Relaxed structures from a DFT study of these cases:
- a layer of atomic H on the stepped Ru(10-15) surface; 9.9 H atoms/nm²
- subsurface interstitial H under the stepped Ru(10-15) surface
- inward diffusion of H at the stepped Ru(10-15) surface
- outward diffusion of H at the stepped Ru(10-15) surface
- the transition state for diffusion of H into the stepped Ru(10-15) surface

They can include metastable forms, forms that only their symmetry keeps from distorting, and reference structures, such as a clean host or a free molecule. Many lattices were held, and may come from another functional. Learned potentials proposed many of the starting structures, and made any amorphous part.

A slab (10 H and 78 Ru atoms), relaxed in rev-vdW-DF2 with the first 21 atoms held:
88
Lattice="12.5576 0 0 -0.8766 8.0795 0 0 0 23.3" pbc="T T F"
Ru 1.042 0.113 5.5
Ru 0.75 2.806 5.5
Ru 0.458 5.499 5.5
Ru 6.737 2.093 5.634
Ru 6.444 4.787 5.634
Ru 6.152 7.48 5.634
Ru 11.262 1.222 6.303
Ru 10.97 3.915 6.303
Ru 10.678 6.608 6.303
Ru 4.691 0.509 6.437
Ru 4.399 3.202 6.437
Ru 4.107 5.895 6.437
Ru 8.925 2.331 7.106
Ru 8.632 5.024 7.106
Ru 8.34 7.717 7.106
Ru 2.354 1.618 7.24
Ru 2.061 4.311 7.24
Ru 1.769 7.004 7.24
Ru 6.879 0.746 7.909
Ru 6.587 3.439 7.909
Ru 6.295 6.133 7.909
Ru 0.29 0.029 7.945
Ru -0.002 2.723 7.947
Ru -0.294 5.416 7.945
Ru 4.538 1.853 8.661
Ru 4.245 4.548 8.661
Ru 3.952 7.241 8.661
Ru 10.527 1.143 8.791
Ru 10.234 3.836 8.791
Ru 9.942 6.529 8.791
Ru 2.495 0.27 9.493
Ru 2.202 2.963 9.495
Ru 1.91 5.656 9.494
Ru 8.195 2.252 9.622
Ru 7.903 4.946 9.623
Ru 7.61 7.639 9.624
Ru 0.144 1.377 10.254
Ru -0.148 4.071 10.255
Ru -0.441 6.763 10.253
Ru 6.147 0.665 10.431
Ru 5.856 3.361 10.43
Ru 5.563 6.055 10.43
Ru 10.378 2.488 11.079
Ru 10.086 5.184 11.079
Ru 9.794 7.876 11.079
Ru 3.785 1.765 11.222
Ru 3.492 4.472 11.222
Ru 3.201 7.158 11.226
Ru 8.335 0.904 11.932
Ru 8.046 3.599 11.925
Ru 7.751 6.293 11.932
Ru 1.741 0.185 12.022
Ru 1.445 2.88 12.024
Ru 1.156 5.577 12.022
Ru 6.003 1.993 12.659
Ru 5.707 4.729 12.659
Ru 5.414 7.4 12.681
Ru 11.978 1.299 12.834
Ru 11.684 3.994 12.835
Ru 11.394 6.689 12.835
Ru 3.924 0.424 13.514
Ru 3.595 3.114 13.489
Ru 3.339 5.81 13.514
Ru 9.651 2.412 13.618
Ru 9.358 5.103 13.619
Ru 9.068 7.798 13.62
H 5.384 3.309 14.059
Ru 1.572 1.528 14.235
Ru 1.278 4.228 14.234
Ru 0.987 6.917 14.236
Ru 7.571 0.82 14.401
Ru 7.333 3.522 14.403
Ru 6.987 6.213 14.402
Ru 11.921 2.655 15.04
Ru 11.629 5.35 15.04
Ru 11.338 8.043 15.041
H 8.549 2.289 15.143
H 8.256 4.989 15.143
Ru 4.682 7.319 15.149
H 7.957 7.679 15.131
Ru 5.265 1.871 15.195
Ru 4.961 4.688 15.196
H 11.616 1.262 16.158
H 11.331 3.954 16.159
H 11.039 6.648 16.16
H 5.192 3.287 16.339
H 5.678 0.578 16.365
H 5.087 6.038 16.367

A slab (10 H and 78 Ru atoms), relaxed in rev-vdW-DF2 with the first 21 atoms held:
88
Lattice="12.5576 0 0 -0.8766 8.0795 0 0 0 23.3" pbc="T T F"
Ru 1.042 0.113 5.5
Ru 0.75 2.806 5.5
Ru 0.458 5.499 5.5
Ru 6.737 2.093 5.634
Ru 6.444 4.787 5.634
Ru 6.152 7.48 5.634
Ru 11.262 1.222 6.303
Ru 10.97 3.915 6.303
Ru 10.678 6.608 6.303
Ru 4.691 0.509 6.437
Ru 4.399 3.202 6.437
Ru 4.107 5.895 6.437
Ru 8.925 2.331 7.106
Ru 8.632 5.024 7.106
Ru 8.34 7.717 7.106
Ru 2.354 1.618 7.24
Ru 2.061 4.311 7.24
Ru 1.769 7.004 7.24
Ru 6.879 0.746 7.909
Ru 6.587 3.439 7.909
Ru 6.295 6.133 7.909
Ru 0.289 0.026 7.945
Ru 0 2.723 7.945
Ru -0.296 5.42 7.944
Ru 4.54 1.853 8.66
Ru 4.247 4.549 8.66
Ru 3.958 7.241 8.659
Ru 10.524 1.138 8.79
Ru 10.231 3.84 8.789
Ru 9.941 6.529 8.789
Ru 2.496 0.27 9.493
Ru 2.211 2.964 9.487
Ru 1.911 5.657 9.493
Ru 8.179 2.251 9.618
Ru 7.896 4.945 9.622
Ru 7.604 7.637 9.623
Ru 0.157 1.353 10.232
Ru -0.14 4.098 10.231
Ru -0.44 6.763 10.259
Ru 6.152 0.666 10.442
Ru 5.858 3.36 10.443
Ru 5.567 6.053 10.443
Ru 10.327 2.484 11.064
Ru 10.077 5.189 11.076
Ru 9.786 7.867 11.075
Ru 3.791 1.772 11.216
Ru 3.498 4.466 11.216
Ru 3.209 7.159 11.216
H 12.175 2.685 11.549
Ru 8.342 0.907 11.935
Ru 8.05 3.596 11.934
Ru 7.754 6.291 11.933
Ru 1.748 0.181 12.02
Ru 1.491 2.885 12.032
Ru 1.162 5.582 12.02
Ru 6.003 2.012 12.703
Ru 5.708 4.708 12.705
Ru 5.418 7.399 12.703
Ru 11.39 6.687 12.849
Ru 11.97 1.274 12.875
Ru 11.673 4.019 12.875
Ru 3.92 0.422 13.51
Ru 3.635 3.116 13.514
Ru 3.336 5.809 13.509
Ru 9.649 2.41 13.634
Ru 9.365 5.105 13.618
Ru 9.073 7.796 13.619
Ru 1.595 1.527 14.237
Ru 1.303 4.231 14.237
Ru 1.004 6.918 14.234
Ru 7.579 0.819 14.427
Ru 7.285 3.517 14.427
Ru 6.99 6.207 14.432
Ru 5.273 1.931 15.124
H 8.576 2.294 15.132
Ru 11.949 2.659 15.066
Ru 4.979 4.625 15.125
H 8.281 4.991 15.125
Ru 11.661 5.35 15.063
Ru 4.686 7.319 15.123
H 7.992 7.675 15.126
Ru 11.368 8.048 15.063
H 6.312 0.679 16.021
H 6.019 3.374 16.022
H 5.73 6.073 16.02
H 11.67 1.264 16.193
H 11.379 3.962 16.194
H 11.031 6.646 16.167

A slab (10 H and 78 Ru atoms), relaxed in rev-vdW-DF2 with the first 21 atoms held:
88
Lattice="12.5576 0 0 -0.8766 8.0795 0 0 0 23.3" pbc="T T F"
Ru 1.042 0.113 5.5
Ru 0.75 2.806 5.5
Ru 0.458 5.499 5.5
Ru 6.737 2.093 5.634
Ru 6.444 4.787 5.634
Ru 6.152 7.48 5.634
Ru 11.262 1.222 6.303
Ru 10.97 3.915 6.303
Ru 10.678 6.608 6.303
Ru 4.691 0.509 6.437
Ru 4.399 3.202 6.437
Ru 4.107 5.895 6.437
Ru 8.925 2.331 7.106
Ru 8.632 5.024 7.106
Ru 8.34 7.717 7.106
Ru 2.354 1.618 7.24
Ru 2.061 4.311 7.24
Ru 1.769 7.004 7.24
Ru 6.879 0.746 7.909
Ru 6.587 3.439 7.909
Ru 6.295 6.133 7.909
Ru 0.29 0.031 7.949
Ru -0.295 5.414 7.95
Ru -0.001 2.723 7.95
Ru 3.926 7.238 8.598
Ru 4.536 1.862 8.662
Ru 4.245 4.541 8.662
Ru 10.527 1.144 8.791
Ru 10.242 3.836 8.791
Ru 9.942 6.528 8.792
Ru 2.486 0.272 9.495
Ru 2.205 2.964 9.498
Ru 1.903 5.653 9.496
Ru 8.198 2.249 9.623
Ru 7.907 4.949 9.623
Ru 7.606 7.638 9.63
Ru 0.142 1.377 10.259
Ru -0.149 4.069 10.261
Ru -0.442 6.763 10.254
H 4.512 7.302 10.254
Ru 6.201 0.756 10.463
Ru 5.843 3.359 10.455
Ru 5.635 5.978 10.463
Ru 10.375 2.49 11.078
Ru 10.084 5.18 11.079
Ru 9.789 7.876 11.081
Ru 3.789 1.766 11.229
Ru 3.496 4.471 11.229
Ru 3.122 7.15 11.296
Ru 8.353 0.909 11.943
Ru 8.049 3.599 11.944
Ru 7.769 6.29 11.943
Ru 1.729 0.194 12.026
Ru 1.445 2.879 12.026
Ru 1.148 5.565 12.027
Ru 6.001 2.024 12.728
Ru 5.71 4.698 12.729
Ru 5.419 7.401 12.712
Ru 11.968 1.302 12.847
Ru 11.676 3.99 12.848
Ru 11.386 6.687 12.844
Ru 3.903 0.431 13.542
Ru 3.624 3.116 13.523
Ru 3.321 5.801 13.542
Ru 9.655 2.413 13.627
Ru 9.367 5.102 13.626
Ru 9.071 7.797 13.63
Ru 1.57 1.532 14.239
Ru 1.279 4.22 14.238
Ru 0.986 6.917 14.239
Ru 7.584 0.823 14.436
Ru 7.297 3.517 14.44
Ru 7 6.21 14.436
Ru 5.275 1.932 15.14
H 8.586 2.29 15.14
Ru 11.924 2.654 15.057
Ru 4.982 4.628 15.141
H 8.293 4.995 15.138
Ru 11.634 5.348 15.054
Ru 4.688 7.32 15.129
H 7.996 7.681 15.139
Ru 11.343 8.043 15.054
H 6.324 0.682 16.025
H 6.001 3.375 16.047
H 5.74 6.075 16.023
H 11.64 1.258 16.182
H 11.352 3.959 16.183
H 11.047 6.647 16.174

A slab (10 H and 78 Ru atoms), relaxed in rev-vdW-DF2 with the first 21 atoms held:
88
Lattice="12.5576 0 0 -0.8766 8.0795 0 0 0 23.3" pbc="T T F"
Ru 1.042 0.113 5.5
Ru 0.75 2.806 5.5
Ru 0.458 5.499 5.5
Ru 6.737 2.093 5.634
Ru 6.444 4.787 5.634
Ru 6.152 7.48 5.634
Ru 11.262 1.222 6.303
Ru 10.97 3.915 6.303
Ru 10.678 6.608 6.303
Ru 4.691 0.509 6.437
Ru 4.399 3.202 6.437
Ru 4.107 5.895 6.437
Ru 8.925 2.331 7.106
Ru 8.632 5.024 7.106
Ru 8.34 7.717 7.106
Ru 2.354 1.618 7.24
Ru 2.061 4.311 7.24
Ru 1.769 7.004 7.24
Ru 6.879 0.746 7.909
Ru 6.587 3.439 7.909
Ru 6.295 6.133 7.909
Ru 0.001 2.718 7.944
Ru -0.293 5.421 7.944
Ru 0.288 0.029 7.953
Ru 4.544 1.853 8.661
Ru 10.208 3.832 8.734
Ru 4.25 4.548 8.661
Ru 3.959 7.244 8.661
Ru 10.524 1.135 8.792
Ru 9.938 6.535 8.792
Ru 2.498 0.271 9.492
Ru 2.211 2.954 9.494
Ru 1.915 5.667 9.493
Ru 8.179 2.247 9.629
Ru 7.885 4.947 9.629
Ru 7.604 7.638 9.624
Ru -0.037 4.082 10.241
Ru 0.141 1.38 10.264
Ru -0.443 6.759 10.263
Ru 6.148 0.665 10.447
Ru 5.859 3.359 10.447
H 10.802 3.897 10.389
Ru 5.562 6.053 10.446
Ru 10.34 2.398 11.138
Ru 10.029 5.263 11.138
Ru 9.798 7.876 11.08
Ru 3.792 1.771 11.22
Ru 3.5 4.465 11.224
Ru 3.206 7.16 11.218
Ru 8.325 0.906 11.948
Ru 8.046 3.598 11.95
Ru 7.74 6.287 11.947
Ru 1.74 0.187 12.025
Ru 1.459 2.875 12.027
Ru 1.164 5.581 12.027
Ru 5.998 2.011 12.711
Ru 5.706 4.707 12.71
Ru 5.404 7.398 12.713
Ru 11.68 3.994 12.839
Ru 11.98 1.293 12.857
Ru 11.394 6.695 12.857
Ru 3.913 0.422 13.513
Ru 3.621 3.114 13.512
Ru 3.329 5.809 13.511
Ru 9.067 7.797 13.636
Ru 9.646 2.402 13.652
Ru 9.353 5.11 13.651
Ru 1.581 1.533 14.241
Ru 1.29 4.224 14.234
Ru 0.997 6.916 14.241
Ru 7.568 0.82 14.44
Ru 7.285 3.515 14.444
Ru 6.983 6.207 14.441
Ru 5.259 1.931 15.128
Ru 11.935 2.66 15.051
Ru 4.968 4.622 15.128
Ru 11.645 5.348 15.051
Ru 4.674 7.317 15.132
H 7.989 7.68 15.137
Ru 11.347 8.043 15.062
H 8.549 2.292 15.159
H 8.256 4.983 15.158
H 6.289 0.68 16.033
H 6.01 3.375 16.025
H 5.71 6.067 16.03
H 11.64 1.273 16.177
H 11.363 3.958 16.181
H 11.06 6.639 16.179

A slab (10 H and 78 Ru atoms), relaxed in rev-vdW-DF2 with the first 21 atoms held:
88
Lattice="12.5576 0 0 -0.8766 8.0795 0 0 0 23.3" pbc="T T F"
Ru 1.042 0.113 5.5
Ru 0.75 2.806 5.5
Ru 0.458 5.499 5.5
Ru 6.737 2.093 5.634
Ru 6.444 4.787 5.634
Ru 6.152 7.48 5.634
Ru 11.262 1.222 6.303
Ru 10.97 3.915 6.303
Ru 10.678 6.608 6.303
Ru 4.691 0.509 6.437
Ru 4.399 3.202 6.437
Ru 4.107 5.895 6.437
Ru 8.925 2.331 7.106
Ru 8.632 5.024 7.106
Ru 8.34 7.717 7.106
Ru 2.354 1.618 7.24
Ru 2.061 4.311 7.24
Ru 1.769 7.004 7.24
Ru 6.879 0.746 7.909
Ru 6.587 3.439 7.909
Ru 6.295 6.133 7.909
Ru 0.287 0.027 7.949
Ru -0.006 2.725 7.949
Ru -0.296 5.415 7.954
Ru 4.537 1.855 8.657
Ru 4.245 4.548 8.655
Ru 3.953 7.241 8.657
Ru 10.525 1.143 8.794
Ru 10.233 3.837 8.794
Ru 9.94 6.528 8.793
Ru 2.491 0.27 9.487
Ru 2.199 2.963 9.488
Ru 1.909 5.657 9.49
Ru 8.194 2.249 9.621
Ru 7.899 4.945 9.626
Ru 7.609 7.641 9.622
Ru 0.139 1.377 10.252
Ru -0.153 4.069 10.262
Ru -0.444 6.764 10.26
Ru 6.149 0.666 10.434
Ru 5.854 3.358 10.435
Ru 5.562 6.055 10.435
Ru 10.382 2.489 11.085
Ru 10.088 5.183 11.088
Ru 9.796 7.878 11.083
Ru 3.79 1.773 11.203
Ru 3.5 4.465 11.203
Ru 3.207 7.161 11.204
Ru 8.34 0.905 11.926
Ru 8.034 3.58 11.916
Ru 7.739 6.304 11.919
Ru 1.742 0.19 12.012
Ru 1.451 2.88 12.013
Ru 1.164 5.576 12.016
Ru 5.999 2.007 12.695
Ru 5.708 4.704 12.692
Ru 5.414 7.406 12.697
Ru 11.975 1.303 12.857
Ru 11.704 3.977 12.864
Ru 11.408 6.713 12.854
Ru 3.919 0.425 13.49
Ru 3.633 3.112 13.493
Ru 3.349 5.81 13.488
Ru 9.658 2.408 13.613
Ru 9.222 5.085 13.602
Ru 9.072 7.801 13.613
H 10.864 5.296 13.982
Ru 1.593 1.532 14.222
Ru 1.356 4.223 14.219
Ru 1.06 6.936 14.219
Ru 7.565 0.82 14.431
Ru 7.268 3.5 14.425
Ru 6.975 6.217 14.425
Ru 5.257 1.925 15.118
H 8.569 2.29 15.118
Ru 11.988 2.661 15.075
Ru 4.962 4.624 15.111
Ru 4.669 7.32 15.116
H 7.984 7.681 15.119
Ru 11.401 8.053 15.073
H 8.223 4.98 15.161
Ru 11.895 5.374 15.264
H 6.302 0.681 16.016
H 6.01 3.367 16.007
H 5.72 6.075 16.004
H 11.629 1.26 16.168
H 11.439 6.745 16.345
H 11.745 3.946 16.351

A slab (10 H and 78 Ru atoms), relaxed in rev-vdW-DF2 with the first 21 atoms held:
88
Lattice="12.5576 0 0 -0.8766 8.0795 0 0 0 23.3" pbc="T T F"
Ru 1.042 0.113 5.5
Ru 0.75 2.806 5.5
Ru 0.458 5.499 5.5
Ru 6.737 2.093 5.634
Ru 6.444 4.787 5.634
Ru 6.152 7.48 5.634
Ru 11.262 1.222 6.303
Ru 10.97 3.915 6.303
Ru 10.678 6.608 6.303
Ru 4.691 0.509 6.437
Ru 4.399 3.202 6.437
Ru 4.107 5.895 6.437
Ru 8.925 2.331 7.106
Ru 8.632 5.024 7.106
Ru 8.34 7.717 7.106
Ru 2.354 1.618 7.24
Ru 2.061 4.311 7.24
Ru 1.769 7.004 7.24
Ru 6.879 0.746 7.909
Ru 6.587 3.439 7.909
Ru 6.295 6.133 7.909
Ru 0.287 0.029 7.95
Ru -0.005 2.722 7.95
Ru -0.297 5.415 7.946
Ru 4.538 1.854 8.66
Ru 4.246 4.547 8.657
Ru 3.954 7.241 8.659
Ru 10.523 1.143 8.792
Ru 10.232 3.835 8.791
Ru 9.939 6.53 8.792
Ru 2.493 0.269 9.487
Ru 2.201 2.963 9.488
Ru 1.908 5.656 9.487
Ru 8.19 2.251 9.625
Ru 7.898 4.945 9.623
Ru 7.606 7.639 9.625
Ru 0.143 1.376 10.258
Ru -0.148 4.069 10.253
Ru -0.44 6.763 10.253
Ru 6.15 0.666 10.439
Ru 5.857 3.358 10.437
Ru 5.564 6.053 10.437
Ru 10.374 2.488 11.082
Ru 10.083 5.182 11.075
Ru 9.79 7.875 11.081
Ru 3.791 1.772 11.208
Ru 3.499 4.466 11.208
Ru 3.207 7.158 11.209
Ru 8.336 0.904 11.933
Ru 8.048 3.597 11.931
Ru 7.756 6.292 11.931
Ru 1.746 0.186 12.012
Ru 1.454 2.881 12.012
Ru 1.156 5.572 12.005
Ru 5.999 2.013 12.699
Ru 5.706 4.706 12.691
Ru 5.417 7.398 12.697
Ru 11.987 1.301 12.824
Ru 11.677 4.001 12.833
Ru 11.387 6.677 12.834
Ru 3.918 0.421 13.496
Ru 3.626 3.114 13.495
Ru 3.329 5.807 13.497
Ru 9.654 2.412 13.635
Ru 9.365 5.103 13.612
Ru 9.07 7.795 13.636
Ru 1.607 1.532 14.218
Ru 1.3 4.231 14.215
Ru 1.01 6.91 14.215
Ru 7.549 0.817 14.428
Ru 7.276 3.515 14.425
Ru 6.982 6.203 14.425
H 10.686 1.161 14.806
Ru 11.661 5.351 15.042
Ru 5.26 1.932 15.118
H 8.541 2.317 15.124
Ru 11.972 2.654 15.059
Ru 4.969 4.623 15.112
H 8.273 4.985 15.119
Ru 4.675 7.314 15.116
H 7.962 7.649 15.124
Ru 11.387 8.052 15.059
H 6.293 0.679 16.019
H 6 3.376 16.018
H 5.702 6.063 16.02
H 11.397 3.96 16.177
H 11.108 6.654 16.178
H 12.373 1.342 16.26

A slab (10 H and 78 Ru atoms), relaxed in rev-vdW-DF2 with the first 21 atoms held:
88
Lattice="12.5576 0 0 -0.8766 8.0795 0 0 0 23.3" pbc="T T F"
Ru 1.042 0.113 5.5
Ru 0.75 2.806 5.5
Ru 0.458 5.499 5.5
Ru 6.737 2.093 5.634
Ru 6.444 4.787 5.634
Ru 6.152 7.48 5.634
Ru 11.262 1.222 6.303
Ru 10.97 3.915 6.303
Ru 10.678 6.608 6.303
Ru 4.691 0.509 6.437
Ru 4.399 3.202 6.437
Ru 4.107 5.895 6.437
Ru 8.925 2.331 7.106
Ru 8.632 5.024 7.106
Ru 8.34 7.717 7.106
Ru 2.354 1.618 7.24
Ru 2.061 4.311 7.24
Ru 1.769 7.004 7.24
Ru 6.879 0.746 7.909
Ru 6.587 3.439 7.909
Ru 6.295 6.133 7.909
Ru 0.289 0.029 7.946
Ru -0.003 2.723 7.946
Ru -0.294 5.416 7.948
Ru 4.538 1.854 8.661
Ru 4.247 4.547 8.66
Ru 3.954 7.241 8.66
Ru 10.527 1.144 8.785
Ru 10.234 3.839 8.789
Ru 9.943 6.527 8.789
Ru 2.495 0.269 9.491
Ru 2.202 2.965 9.491
Ru 1.913 5.657 9.49
Ru 8.187 2.255 9.623
Ru 7.894 4.945 9.621
Ru 7.604 7.635 9.623
Ru 0.15 1.378 10.244
Ru -0.148 4.069 10.254
Ru -0.44 6.764 10.254
Ru 6.143 0.666 10.438
Ru 5.855 3.361 10.44
Ru 5.564 6.051 10.441
Ru 10.38 2.511 11.057
Ru 10.081 5.182 11.074
Ru 9.8 7.855 11.057
Ru 3.789 1.773 11.214
Ru 3.499 4.467 11.213
Ru 3.207 7.158 11.214
Ru 8.301 0.901 11.92
Ru 8.041 3.602 11.93
Ru 7.75 6.287 11.929
Ru 1.741 0.188 12.016
Ru 1.449 2.88 12.016
Ru 1.158 5.574 12.014
H 10.188 1.109 12.45
Ru 5.998 2.012 12.704
Ru 5.707 4.707 12.706
Ru 5.414 7.401 12.704
Ru 11.686 4.002 12.843
Ru 11.395 6.68 12.841
Ru 12.022 1.305 12.851
Ru 3.914 0.422 13.504
Ru 3.622 3.116 13.503
Ru 3.331 5.808 13.501
Ru 9.367 5.105 13.611
Ru 9.639 2.452 13.669
Ru 9.064 7.755 13.667
Ru 1.598 1.533 14.24
Ru 1.294 4.226 14.228
Ru 1.001 6.916 14.228
Ru 7.561 0.821 14.44
Ru 7.285 3.514 14.426
Ru 6.993 6.21 14.426
Ru 5.261 1.936 15.119
Ru 11.945 2.668 15.051
Ru 4.967 4.624 15.122
H 8.278 4.987 15.118
Ru 11.652 5.352 15.051
Ru 4.677 7.313 15.118
Ru 11.362 8.035 15.05
H 8.575 2.293 15.155
H 7.99 7.682 15.153
H 6.308 0.682 16.012
H 6 3.378 16.023
H 5.71 6.063 16.022
H 11.652 1.264 16.163
H 11.353 3.958 16.175
H 11.059 6.649 16.175

A slab (10 H and 78 Ru atoms), relaxed in rev-vdW-DF2 with the first 21 atoms held:
88
Lattice="12.5576 0 0 -0.8766 8.0795 0 0 0 23.3" pbc="T T F"
Ru 1.042 0.113 5.5
Ru 0.75 2.806 5.5
Ru 0.458 5.499 5.5
Ru 6.737 2.093 5.634
Ru 6.444 4.787 5.634
Ru 6.152 7.48 5.634
Ru 11.262 1.222 6.303
Ru 10.97 3.915 6.303
Ru 10.678 6.608 6.303
Ru 4.691 0.509 6.437
Ru 4.399 3.202 6.437
Ru 4.107 5.895 6.437
Ru 8.925 2.331 7.106
Ru 8.632 5.024 7.106
Ru 8.34 7.717 7.106
Ru 2.354 1.618 7.24
Ru 2.061 4.311 7.24
Ru 1.769 7.004 7.24
Ru 6.879 0.746 7.909
Ru 6.587 3.439 7.909
Ru 6.295 6.133 7.909
Ru 0.287 0.029 7.95
Ru -0.005 2.722 7.95
Ru -0.297 5.415 7.946
Ru 4.538 1.854 8.66
Ru 4.246 4.547 8.657
Ru 3.954 7.241 8.659
Ru 10.524 1.143 8.792
Ru 10.232 3.835 8.791
Ru 9.939 6.53 8.792
Ru 2.493 0.269 9.487
Ru 2.201 2.963 9.488
Ru 1.908 5.656 9.488
Ru 8.19 2.251 9.625
Ru 7.898 4.944 9.624
Ru 7.606 7.638 9.624
Ru 0.143 1.376 10.257
Ru -0.148 4.069 10.252
Ru -0.44 6.763 10.252
Ru 6.15 0.666 10.439
Ru 5.857 3.359 10.438
Ru 5.565 6.053 10.436
Ru 10.374 2.488 11.082
Ru 10.084 5.182 11.076
Ru 9.789 7.875 11.081
Ru 3.791 1.771 11.208
Ru 3.5 4.466 11.209
Ru 3.207 7.158 11.21
Ru 8.336 0.905 11.933
Ru 8.049 3.596 11.932
Ru 7.756 6.292 11.933
Ru 1.746 0.185 12.012
Ru 1.453 2.881 12.012
Ru 1.156 5.572 12.005
Ru 5.999 2.013 12.699
Ru 5.707 4.707 12.691
Ru 5.417 7.398 12.695
Ru 11.987 1.3 12.824
Ru 11.678 4 12.833
Ru 11.387 6.677 12.833
Ru 3.917 0.422 13.497
Ru 3.625 3.114 13.495
Ru 3.329 5.807 13.497
Ru 9.653 2.412 13.636
Ru 9.365 5.103 13.613
Ru 9.069 7.794 13.636
Ru 1.605 1.532 14.218
Ru 1.301 4.233 14.214
Ru 1.011 6.909 14.214
Ru 7.55 0.819 14.427
Ru 7.277 3.516 14.424
Ru 6.984 6.205 14.423
H 10.703 1.16 14.837
Ru 11.662 5.35 15.041
Ru 5.26 1.933 15.118
H 8.539 2.314 15.124
Ru 11.969 2.652 15.058
Ru 4.97 4.625 15.112
H 8.274 4.986 15.119
Ru 4.676 7.314 15.115
H 7.96 7.651 15.124
Ru 11.383 8.052 15.058
H 6.292 0.678 16.019
H 5.995 3.378 16.021
H 5.686 6.062 16.031
H -0.13 1.347 16.247
H 11.4 3.963 16.178
H 11.109 6.651 16.178

A slab (10 H and 78 Ru atoms), relaxed in rev-vdW-DF2 with the first 21 atoms held:
88
Lattice="12.5576 0 0 -0.8766 8.0795 0 0 0 23.3" pbc="T T F"
Ru 1.042 0.113 5.5
Ru 0.75 2.806 5.5
Ru 0.458 5.499 5.5
Ru 6.737 2.093 5.634
Ru 6.444 4.787 5.634
Ru 6.152 7.48 5.634
Ru 11.262 1.222 6.303
Ru 10.97 3.915 6.303
Ru 10.678 6.608 6.303
Ru 4.691 0.509 6.437
Ru 4.399 3.202 6.437
Ru 4.107 5.895 6.437
Ru 8.925 2.331 7.106
Ru 8.632 5.024 7.106
Ru 8.34 7.717 7.106
Ru 2.354 1.618 7.24
Ru 2.061 4.311 7.24
Ru 1.769 7.004 7.24
Ru 6.879 0.746 7.909
Ru 6.587 3.439 7.909
Ru 6.295 6.133 7.909
Ru 0.291 0.028 7.95
Ru -0.001 2.724 7.95
Ru -0.293 5.416 7.949
Ru 4.537 1.854 8.661
Ru 4.247 4.547 8.663
Ru 3.953 7.24 8.661
Ru 10.549 1.144 8.766
Ru 10.236 3.844 8.79
Ru 9.946 6.521 8.79
Ru 2.496 0.268 9.493
Ru 2.203 2.964 9.493
Ru 1.915 5.657 9.492
Ru 8.164 2.277 9.617
Ru 7.898 4.945 9.627
Ru 7.586 7.609 9.617
Ru 0.156 1.377 10.257
Ru -0.147 4.07 10.258
Ru -0.439 6.762 10.259
Ru 6.138 0.665 10.445
H 9.434 1.025 10.369
Ru 5.855 3.359 10.444
Ru 5.563 6.052 10.444
Ru 10.398 2.52 11.099
Ru 10.083 5.182 11.081
Ru 9.819 7.849 11.099
Ru 3.79 1.773 11.219
Ru 3.494 4.464 11.221
Ru 3.206 7.157 11.219
Ru 8.043 3.607 11.939
Ru 7.754 6.283 11.94
Ru 1.744 0.187 12.021
Ru 8.32 0.902 11.971
Ru 1.451 2.88 12.021
Ru 1.158 5.573 12.019
Ru 6.001 2.013 12.706
Ru 5.707 4.706 12.707
Ru 5.418 7.399 12.706
Ru 11.984 1.301 12.847
Ru 11.688 3.998 12.848
Ru 11.398 6.683 12.849
Ru 3.918 0.421 13.51
Ru 3.624 3.115 13.512
Ru 3.33 5.806 13.513
Ru 9.658 2.418 13.634
Ru 9.368 5.104 13.627
Ru 9.075 7.79 13.635
Ru 1.587 1.53 14.231
Ru 1.293 4.223 14.233
Ru 1.001 6.918 14.233
Ru 7.584 0.821 14.442
Ru 7.287 3.515 14.433
Ru 6.995 6.206 14.433
Ru 5.269 1.93 15.124
H 8.573 2.291 15.14
Ru 11.941 2.658 15.053
Ru 4.976 4.624 15.123
H 8.287 4.987 15.131
Ru 11.645 5.351 15.056
Ru 4.684 7.318 15.123
H 7.989 7.682 15.141
Ru 11.356 8.045 15.053
H 6.269 0.677 16.047
H 6.009 3.373 16.025
H 5.715 6.068 16.026
H 11.665 1.266 16.182
H 11.342 3.952 16.171
H 11.049 6.652 16.171
